amorphous In-Ga oxide (In:Ga = 1:5), O atom (bonded to 1 In and 2 Ga; to 2 In and 2 Ga without the defect; 3.29 Å from the defect) at interstitial H (charge -1; as a hydroxyl; nearest metals Ga at 2.3 Å, Ga at 2.7 Å, Ga at 2.7 Å, Ga at 2.7 Å and In at 2.8 Å)
functional: HSE06 on r2SCAN geometries
remark: such values missed their lab check; a learned potential made the glass; metals trap two of the electrons, and in HSE06 such forms are almost never as stable as charge +1; includes a lasting rearrangement of the glass
¹⁷O quadrupolar coupling constant C_Q: 2.83 MHz

amorphous phase of In-Ga-Zn-O with 2:3:1 cation stoichiometry, O atom (bonded to 1 In, 1 Ga and 1 Zn; 2.18 Å from the defect) at interstitial H (charge +1; as a hydroxyl; nearest metals Zn at 2.5 Å, In at 2.7 Å, Zn at 2.7 Å, In at 2.8 Å and Ga at 3.1 Å)
functional: LAK on r2SCAN geometries
remark: such values missed their lab check; a learned potential made the glass; includes a lasting rearrangement of the glass
¹⁷O quadrupolar coupling constant C_Q: 5.10 MHz

amorphous In-Ga-Zn oxide (In:Ga:Zn = 1:3:6), O atom (bonded to 4 Zn; 3.69 Å from the defect) at an O vacancy (charge 0; the missing O was bonded to 1 Ga and 3 Zn; nearest metals Zn at 1.5 Å, Ga at 1.6 Å, Zn at 2.0 Å, Zn at 2.7 Å and Zn at 3.5 Å)
functional: HSE06 on r2SCAN geometries
remark: such values missed their lab check; a learned potential made the glass
¹⁷O quadrupolar coupling constant C_Q: 2.12 MHz

amorphous In-Ga oxide (In:Ga = 1:2), O atom (bonded to 1 In and 2 Ga at 1.83 to 2.11 Å) (the higher in coupling of 2 such), defect-free, quenched sample 7
functional: r2SCAN with semicore states
remark: such values missed their lab check; a learned potential made the glass
¹⁷O quadrupolar coupling constant C_Q: 5.52 MHz